Simulation summary

| Compound | Symmetry | Theory | Result |
|---|---|---|---|
| β-Sn | I41/amd | r²SCAN | compliances at 0 K (S11 + S12) 10.3 1/TPa; compliances at 0 K (S13) -4.20 1/TPa; compliances at 0 K (S33) 15.1 1/TPa |
| CaV$_{2}$O$_{5}$ | Pmmn | r2SCAN+U | compliances at 0 K (S11) 8.76 1/TPa; compliances at 0 K (S22) 7.86 1/TPa; compliances at 0 K (S33) 15.3 1/TPa; compliances at 0 K (S12) -3.85 1/TPa; compliances at 0 K (S13) -3.89 1/TPa; compliances at 0 K (S23) -0.93 1/TPa |